DFT results

crystal & symmetry & case & functional & mean atomic volume [Å³/atom] \\
\hline
CaAgGaSb₂ & P3m1 & under biaxial strain of +1% in the (0001) plane & PBEsol & 26.3 \\
LaCu₂AlO₄ & C2/m & under 2.5 GPa pressure & PBEsol & 13.4 \\